Simulation summary

B3NP2 (space group Imm2)
functional: PET-MAD-S 1.6 (machine-learned potential)
bulk modulus: 202 GPa

LiMnBr4 (space group I-4)
functional: PET-OMat-S (machine-learned potential)
formation energy from the elements: -1.1 eV/atom

Sb4Se3 (space group R-3m), +2% uniaxial strain along [1-100], other dimensions held
functional: optPBE-vdW
E_strained − E_unstrained: 2.711 meV per atom
uniaxial stress (tension positive): 1.483 GPa

chalcopyrite LiAlTe2
functional: DFT-HSE06
computed E_g: 3.1 eV